{"compound": "KCdCO3F", "space_group": "P-6c2", "system": "neutral Cd vacancy, 42-atom cell", "method": "optB88-vdW", "remark": "doubtful", "net spin magnetization integrated over the cell [Bohr magnetons]": 2.001}
{"compound": "Cr2TiO4", "space_group": "Fddd", "system": "neutral O interstitial, 28-atom cell", "method": "r²SCAN", "net spin magnetization integrated over the cell [Bohr magnetons]": 0.000, "max. atomic spin moment m_s [Bohr magnetons]": 3.089}
{"compound": "Ca₃SiO", "space_group": "No. 74", "system": "chromium dopant on a calcium site (10-fold site), 4.17% Cr doping", "method": "SCAN+rVV10", "net spin magnetization integrated over the cell [Bohr magnetons]": 4.074, "max. atomic spin moment m_s [Bohr magnetons]": 3.834}
{"compound": "Al₂PAs", "space_group": "No. 146", "system": "germanium dopant on an aluminum site (site 3 of 4), substituted fraction x = 1/16", "method": "r²SCAN+rVV10", "net spin magnetization integrated over the cell [Bohr magnetons]": 1, "max. atomic spin moment m_s [Bohr magnetons]": 0.113}
{"compound": "Mg₃Cd₃STe₅", "space_group": "No. 156", "system": "indium dopant on a cadmium site (next to 3 S and 1 Te), substituted fraction x = 1/12", "method": "r²SCAN+D3(BJ)", "remark": "doubtful: the moment doesn't fit the electron count, so bands are partly filled on this k-mesh", "net spin magnetization integrated over the cell [Bohr magnetons]": 0.556, "max. atomic spin moment m_s [Bohr magnetons]": 0.136}
{"compound": "full-Heusler MnCu₂In", "system": "titanium dopant on a manganese site, substituted fraction x = 1/8", "method": "r²SCAN", "remark": "doubtful", "net spin magnetization integrated over the cell [Bohr magnetons]": 29.23}
{"compound": "Na5WNO4", "space_group": "Cmc21", "system": "C substituting for N, 1 in 4", "method": "PBEsol", "net spin magnetization integrated over the cell [Bohr magnetons]": 1, "max. atomic spin moment m_s [Bohr magnetons]": 0.385}
{"compound": "Rb2PdF2Cl2", "space_group": "Pmm2", "system": "neutral Cl interstitial, 28-atom cell", "method": "LDA", "net spin magnetization integrated over the cell [Bohr magnetons]": 0.999, "max. atomic spin moment m_s [Bohr magnetons]": 0.304}
{"compound": "BaB₂PbO₆", "space_group": "No. 148", "system": "fluorine dopant on an oxygen site, substituted fraction x = 1/24", "method": "r²SCAN", "net spin magnetization integrated over the cell [Bohr magnetons]": 1, "max. atomic spin moment m_s [Bohr magnetons]": 0.167}
{"compound": "Sb₂VO₅", "space_group": "No. 2", "system": "bismuth dopant on an antimony site, substituted fraction x = 1/8", "method": "r²SCAN", "net spin magnetization integrated over the cell [Bohr magnetons]": 0.001, "max. atomic spin moment m_s [Bohr magnetons]": 0.999}
{"compound": "LaLuO3", "space_group": "Pnma", "system": "Ti substituting for Lu, 1 in 8", "method": "r²SCAN", "net spin magnetization integrated over the cell [Bohr magnetons]": 1, "max. atomic spin moment m_s [Bohr magnetons]": 0.707}
{"compound": "alpha-V₂O₅", "system": "scandium dopant on a vanadium site, substituted fraction x = 1/8", "method": "PBEsol", "remark": "doubtful: it relaxed to a cell whose proportions differ from the given one's by over 8%", "net spin magnetization integrated over the cell [Bohr magnetons]": 1.875, "max. atomic spin moment m_s [Bohr magnetons]": 1.137}
{"compound": "VWMoMn", "space_group": "F-43m", "system": "neutral W-on-Mn antisite, 32-atom cell", "method": "r²SCAN", "remark": "doubtful: the moment doesn't fit the electron count, so bands are partly filled on this k-mesh", "net spin magnetization integrated over the cell [Bohr magnetons]": 3.446, "max. atomic spin moment m_s [Bohr magnetons]": 1.972}
{"compound": "2H-VSe₂", "space_group": "No. 194", "system": "neutral native selenium interstitial, simulation box of 24 atoms", "method": "N12", "net spin magnetization integrated over the cell [Bohr magnetons]": 0.009, "max. atomic spin moment m_s [Bohr magnetons]": 0.001}
{"compound": "MgSn₃Zn₄O₈", "space_group": "No. 6", "system": "fluorine dopant on an oxygen site (site 8 of 8), substituted fraction x = 1/16", "method": "r²SCAN+D3(BJ)", "net spin magnetization integrated over the cell [Bohr magnetons]": 1, "max. atomic spin moment m_s [Bohr magnetons]": 0.043}
{"compound": "La₂W₂O₉", "space_group": "No. 2", "system": "germanium dopant on a tungsten site (5-fold site), substituted fraction x = 1/4", "method": "GAM", "net spin magnetization integrated over the cell [Bohr magnetons]": 2, "max. atomic spin moment m_s [Bohr magnetons]": 0.548}